First-principles data

Within ωB97M-V//r²SCAN+rVV10, the etch step (*O)2Si(OH)2 + HF(g) → (*O)SiF(OH)2 + *OH (HF breaking the Si-O back bond, with a neighbouring group of the surface as the proton's relay) on amorphous SiO2 with 4.1 OH per nm² (at a site where one Si atom starts bonded to O at 1.60, O at 1.63, O at 1.64, O at 1.64 Å, 1.45 nm² cell) (remark: not checked against measurements; one patch of a glass that a learned potential made; one site of one small amorphous model; the surface is metastable, as it has a lower form) is found to have a ΔE_ads before reaction (negative if bound) of -0.70 eV.